First-principles data

compound; symmetry; case; method; calculated band gap [eV]
tetragonal BiZrY; I4/mmm; -; HSE06; 0.00
(101)-oriented tetragonal La2Ca4As3O2 surface; I4/mmm; t_film = 13.3 Å; HSE12s; 0.00
In4AlAs3Sb2; Cm; (010) surface, 8.7 Å film; r²SCAN; 1.26
(110)-oriented tetragonal Ni2PtRu surface; P4/mmm; t_film = 9.3 Å; HSE06; 0.00
trigonal ordered In0.5Ga0.5Se; P3m1; -; rev-vdW-DF2; 0.21
(001)-oriented orthorhombic ordered PbS0.75Se0.25 surface; Pmmn; t_film = 16.8 Å; HSE06; 1.48
(100)-oriented orthorhombic NiScP surface; Pnma; t_film = 12.5 Å; r²SCAN; 0.00
(010)-oriented monoclinic ordered InP0.8Sb0.2 surface; Cm; t_film = 6.4 Å; r²SCAN+D3(BJ)-ATM; 0.77
Mo2S2SeTe; Cm; sheet, 2 layers; HSE06+D3; 1.34
(110)-oriented tetragonal Ni4Pt4CoFe surface; P4mm; t_film = 7.5 Å; HSE06; 0.00
ScBi3Se6; P21/m; (010) surface, 4.0 Å film; HISS+SOC; 1.63
(100)-oriented tetragonal Ir2BaBAs surface; I4mm; t_film = 11.9 Å; PBEsol; 0.00
(100)-oriented V-phase AlSc2Si2 surface; -; t_film = 19.6 Å; HSE06; 0.00
(010)-oriented monoclinic Hg2Rb4O surface; C2/m; t_film = 10.6 Å; r²SCAN; 0.00
(11-20)-oriented trigonal ordered In0.25Al0.75P0.5Sb0.5 surface; P3m1; t_film = 6.3 Å; HISS+SOC; 1.44
orthorhombic MoSTe; Pmmn; two-dimensional (2D) nanosheet, 2 monolayers; LDA; 0.97
Ba2InGaBi2; Pm; -; MN15; 1.53
Ca2Mg3In2; P-1; -; r²SCAN; 0.00
ordered Ga0.25Al0.75P0.75As0.25; -; slab model of the (11-20) surface, thickness t ≈ 10 Å (ordered-cell indices), N substitution at the outermost As sites; LDA; 1.77
tetragonal Ir2TiScLa; I-4m2; -; r²SCAN+D3(BJ)-ATM; 0.00
AgFeY3; -; slab model of the (010) surface, thickness t ≈ 8 Å (ordered-cell indices), Au substitution at the outermost Ag sites; HSE06; 0.00
GaSb; -; slab model of the (100) surface, approx. thickness 14 Å, Bi instead of the outermost Sb; rSCAN; 0.00
Mg2RuSn; P63/mmc; (0001) surface, 8.6 Å film; r²SCAN; 0.00
orthorhombic IrFeVTa5; Pmm2; -; r²SCAN; 0.00